Calculated properties

DFT-PBE run on Nb2 O5, neutral O monovacancy (site 4 of 5) in a sheet, 28-atom cell (remark: doubtful: the moment doesn't fit the electron count, so bands are partly filled on this k-mesh) finished: net spin moment of the cell = 1.556 μB, largest spin moment on one atom = 0.986 μB
DFT-PBEsol run on Ni3 O6 Te1 in No. 146, Ga substituting for Ni (site 3 of 3), 1 in 12 (remark: doubtful: the moment doesn't fit the electron count, so bands are partly filled on this k-mesh) finished: net spin moment of the cell = 5.476 μB, largest spin moment on one atom = 1.424 μB
DFT-PBEsol run on Al3 Ga2 In1 N6 in No. 156, neutral Ga monovacancy (site 2 of 2), 36-atom cell (remark: doubtful: the moment doesn't fit the electron count, so bands are partly filled on this k-mesh) finished: net spin moment of the cell = 2.63 μB, largest spin moment on one atom = 0.457 μB
DFT-r2SCAN run on HfTiZr2O8 in I-42m, neutral Zr vacancy, 24-atom cell finished: net spin moment of the cell = 4 μB, largest spin moment on one atom = 0.652 μB
DFT-r2SCAN run on Na2Cu2TeO6 in C2/m, V substituting for Te, 1 in 4 finished: net spin moment of the cell = 1 μB, largest spin moment on one atom = 0.646 μB
DFT-PBE run on Hf1 O8 Si2 Zr1 in No. 119, Al substituting for Si (site 2 of 2), 1 in 6 (remark: doubtful: the moment doesn't fit the electron count, so bands are partly filled on this k-mesh) finished: net spin moment of the cell = 0.753 μB, largest spin moment on one atom = 0.075 μB
DFT-PBEsol run on Mg1 Mn2 O4 in No. 70, Sn substituting for Mn, 1 in 8 finished: net spin moment of the cell = 3.088 μB, largest spin moment on one atom = 4.232 μB
DFT (LDA) run on B1 N1 in No. 187, neutral B monovacancy (site 1 of 2), 48-atom cell finished: net spin moment of the cell = 3 μB, largest spin moment on one atom = 0.301 μB
r2SCAN+D3(BJ) run on Cd1 Cl8 Zn3 in No. 166, neutral Cl monovacancy (next to 1 Cd and 2 Zn), 24-atom cell finished: net spin moment of the cell = 1.003 μB, largest spin moment on one atom = 0.306 μB
DFT-r2SCAN run on Mg1 O2 Zn1 in No. 160, neutral Mg monovacancy, 28-atom cell finished: net spin moment of the cell = 2 μB, largest spin moment on one atom = 0.379 μB
HSEsol run on Mo2 S3 Te1 in No. 156, neutral S monovacancy (site 2 of 3), 24-atom cell (remark: doubtful) finished: net spin moment of the cell = 0.500 μB, largest spin moment on one atom = 0.256 μB
DFT-HSE06 run on Ag1 Ga1 Te2 in No. 122, Sn substituting for Ga, 1 in 8 (remark: doubtful) finished: net spin moment of the cell = 1 μB
r2SCAN+D3(BJ) run on Mo2 S1 Se3 in No. 44, neutral Mo monovacancy (next to 4 S and 2 Se), 24-atom cell (remark: doubtful: the moment doesn't fit the electron count, so bands are partly filled on this k-mesh) finished: net spin moment of the cell = 2.124 μB, largest spin moment on one atom = 0.363 μB
vdW-DF run on ZrSnSe4 in P-3m1, Ga substituting for Sn, 1 in 4 (remark: doubtful: the moment doesn't fit the electron count, so bands are partly filled on this k-mesh) finished: net spin moment of the cell = 0.877 μB, largest spin moment on one atom = 0.099 μB
HSE03 run on S1 Se3 Sn2 in No. 164, Nb substituting for Sn (next to 6 Se), 8.33% Nb (remark: doubtful) finished: net spin moment of the cell = 0.500 μB, largest spin moment on one atom = 0.303 μB
DFT-PBE run on GeSi3O8 in Cmmm, P substituting for O (site 1 of 3), 1 in 16 finished: net spin moment of the cell = 1 μB, largest spin moment on one atom = 0.346 μB
DFT-r2SCAN run on alpha-Ge3N4, C substituting for N (site 3 of 4), 1 in 16 finished: net spin moment of the cell = 1 μB, largest spin moment on one atom = 0.424 μB
DFT-r2SCAN run on Al1 Ga1 O6 Sc2 in No. 146, Zn substituting for Ga, 1 in 4 finished: net spin moment of the cell = 1 μB, largest spin moment on one atom = 0.125 μB
DFT-PBEsol run on Ge1 O8 Si2 Sn1 in No. 44, neutral Si monovacancy (site 1 of 2), 36-atom cell (remark: doubtful: the moment doesn't fit the electron count, so bands are partly filled on this k-mesh) finished: net spin moment of the cell = 3.778 μB, largest spin moment on one atom = 0.446 μB
PBE+U run on V2O5 in Pnma, Cl substituting for O (site 2 of 4), 1 in 20 finished: net spin moment of the cell = 0.998 μB, largest spin moment on one atom = 0.986 μB
DFT-r2SCAN run on O4 W1 Zn1 in No. 13, N substituting for O (3-fold site), 6.25% N finished: net spin moment of the cell = 1 μB, largest spin moment on one atom = 0.628 μB
PBEsol+D3(BJ) run on zinc-blende AlAs in F-43m, neutral Al vacancy, 32-atom cell (remark: doubtful: the moment doesn't fit the electron count, so bands are partly filled on this k-mesh) finished: net spin moment of the cell = 1.672 μB, largest spin moment on one atom = 0.261 μB
r2SCAN+rVV10 run on zinc-blende GaAs in F-43m, neutral As-on-Ga antisite, 54-atom cell (remark: doubtful) finished: net spin moment of the cell = 0.250 μB, largest spin moment on one atom = 0.027 μB
PBEsol+D3 run on Al2 As1 Sb1 in No. 160, neutral Al monovacancy (next to 1 As and 3 Sb), 28-atom cell (remark: doubtful) finished: net spin moment of the cell = 0.141 μB, largest spin moment on one atom = 0.021 μB